First-principles data

Formula & Symmetry & Case & Method & Remark & Result \\
\hline
ordered Sr0.8Ca0.2O & I4/m, No. 87 & calcium-site copper, 1 out of 4 & r2SCAN & - & energy of substitution 6.13 eV \\
Mg2YCu9 & R-3m & Au substituting for Cu (site 1 of 3), 3.7% Au & HSE06 & - & mean density of states in a window of roughly ±0.4 eV centred on E_F 0.342 states/eV per atom \\
PbSn4SeTe4 & I4/mmm & - & r2SCAN & - & E_form -0.34 eV atom⁻¹ \\
YPt2Sn & - & (10-10)-oriented film, approximately 12 Å thick, with Au on the outermost Pt sites & HISS & - & mean density of states in a window of roughly ±0.2 eV centred on E_F 0.371 states/eV per atom \\
Ba2MgS2I2(1 0 0) slab & I4/mmm, No. 139 & 7.4-Å-thick slab & r2SCAN & - & ionisation energy 4.31 eV \\
Nb3CN2(10-10) slab & P-62m, No. 189 & 13.3-Å-thick slab & r2SCAN & - & average nearest-neighbor distance ⟨d_NN⟩ 2.182 Å; extent of the slab's atomic coordinates along the surface normal 11.72 Å; shortest interatomic contact 2.058 Å \\
Sc2Ni6Si & - & (0001)-oriented film, film thickness ~11 Å, plane indexed on the ordered lattice, Pt replacing the outermost Ni atoms & HSE06 & - & electron work function 4.58 eV \\
Ba2CaAu & P4/mmm, No. 123 & neutral vacant calcium site, 32-atom supercell, referenced to the pure elements & r2SCAN & - & formation energy 0.89 eV \\
Y5Bi4Se(1 0 0) slab & I4/m, No. 87 & 14.5-Å-thick slab & r2SCAN+D3(BJ)-ATM+SOC & - & calculated band gap E_g 0.00 eV \\
HfTaSe & P4/nmm, No. 129 & tantalum-site molybdenum, 1 out of 8 & r2SCAN+D3(BJ) & - & a-axis length 3.467 Å; c-axis length 9.834 Å; average of the 14 shortest interatomic distances from the doping site 3.077 Å; ΔV_atom/V_atom -0.139 % \\
Hf3Zr4N7 & C2/m & neutral C interstitial, 42-atom cell & PBEsol & - & mean density of states in a window of roughly ±0.4 eV centred on E_F 0.292 states/eV per atom \\
beta-BiI & - & neutral vacant iodine site (site 1 of 2), simulation box of 24 atoms & LDA & doubtful & total spin moment per cell 0.000 Bohr magnetons; largest single-site spin moment (m_max) 0.000 Bohr magnetons \\